Compound	Case	Functional	Shortest bond length O-Ti [Å]	Longest bond length O-Ti [Å]	Bond length O-Al (to the adsorbate) [Å]
bare anatase TiO2(101)	surface O atom (bonded to 2 Ti, and to Al of the adsorbate; 0.1 Å above the adsorbate-free surface's top heavy atom) beside intact adsorbed AlMe3, coverage 0.86 per nm²	r2SCAN+rVV10	1.87	1.96	1.82